First-principles data

Calculations on CH3CH2CH adsorbed on the Ru (10-11) facet with rev-vdW-DF2 (remark: some starts fell apart, so it may be short-lived) yield a d(C_ads–Ru_surf), shortest of 2.06 angstrom, a d(H_ads–Ru_surf), shortest of 1.76 angstrom, a maximum C–H bond distance in the adsorbate of 1.25 angstrom and a longest C–C bond in the adsorbed species of 1.53 angstrom.